Computed values

r²SCAN predicts that TlAgTeF6 (P3) has a volume of 17.1 Å³/atom. r2SCAN+rVV10 predicts that Cs2Cu2ThSe4 (C2/m, monoclinic) has an electron mass (along b) of 0.50 m_e, an electron mass (at 2° from c) of 0.58 m_e and an electron mass (at 2° from the normal to the bc plane) of 7.3 m_e. r2SCAN+U+rVV10 gives Rb2CaMnBr6 (R-3) an electron density of states mass of 6.1 m_e, an effective density of conduction states at 300 K of 3.8e+20 per cm³, a distance to the next conduction band of its spin of 0.01 eV, a hole mass of 14 m_e, a hole density of states mass of 16 m_e and an effective density of valence states at 300 K of 1.7e+21 per cm³. r²SCAN predicts that Y6SnSe2S3 (C2/m, monoclinic) has an elastic constant (C44) of 84.2 GPa, an elastic constant (C55) of 41.5 GPa, an elastic constant (C66) of 36.5 GPa, an elastic constant (C15) of 20.2 GPa, an elastic constant (C25) of -12.8 GPa and an elastic constant (C35) of -10.9 GPa. r²SCAN gives LaYCu4 (Immm, orthorhombic) a field gradient Vzz (La) of -2.04 ×10²¹ V/m², a field gradient's asymmetry (La) of 0.05, a quadrupole coupling size (La) of 10.2 MHz, a highest NQR line (La) of 2.18 MHz, a field gradient Vzz (Y) of -1.17 ×10²¹ V/m² and a field gradient's asymmetry (Y) of 0.43. r²SCAN predicts that Ca2LaAu (Cmcm, orthorhombic) has a theoretical band gap with spin-orbit coupling of 0.00 eV. r²SCAN gives Ba5P (P4/mmm, tetragonal) a mean Bader charge (Ba) of 0.37 e and a mean Bader charge (P) of -1.86 e. r2SCAN+rVV10 gives Ba3BAsS7 (Pnma) a nearest neighbours (B–S) of 1.82 Å, a nearest neighbours (As–S) of 2.15 Å and a nearest neighbours (Ba–S) of 3.08 Å. r2SCAN shifted to the HSE06 gap gives Ag10Si3S11 (P-1) a refractive index at long wavelengths of 2.52, an electronic permittivity of 6.35, a refractive index at 589 nm of 2.69, a birefringence at long wavelengths of 0.070, a birefringence at 589 nm of 0.093 and an onset of direct absorption at 1 per μm of 2.69 eV. r²SCAN predicts that Y2ScSbO7 (Imma, orthorhombic) has an electrons per atom (filled shells, Y 4d) of 1.1, a band centre from the valence band top (filled shells, Y 4d) of -2.87 eV, an electrons per atom (filled shells, Sc 3d) of 1.2, a band centre from the valence band top (filled shells, Sc 3d) of -2.59 eV, an electrons per atom (filled shells, Sb 5s) of 0.7 and a band centre from the valence band top (filled shells, Sb 5s) of -8.18 eV. r²SCAN predicts that CoNi3Ga4 (I4/mmm, tetragonal) has a net magnetic moment of 0.00 μB/atom. HSE06 predicts that MgUCl6 (C2/m, monoclinic) has a theoretical band gap of 3.16 eV.